DFT results

* diffusion of the Si self-interstitial along the coincidence interface of tetragonal MoSi2(110) with bcc Ta(110), 3:7 coincidence cell, rotation angle 24.7°, Ta strained by 1.4% and -3.1%: DFT (r2SCAN) (remark: this method missed its lab check; an idealized interface) defect formation energy at the boundary minus that of the same defect in bulk MoSi$_{2}$ -3.20 eV
* diffusion of the Si vacancy along the coincidence interface of tetragonal MoSi2(110) with N-terminated TiN(111), lattices matched 4:9 by surface cells, in-plane rotation 0.1°, TiN lattice strained to fit by 0.9% and 0.6%: DFT (PBEsol) (remark: the same calculation in r2SCAN missed its lab check; an idealized interface) defect formation energy at the boundary minus that of the same defect in bulk MoSi$_{2}$ -0.88 eV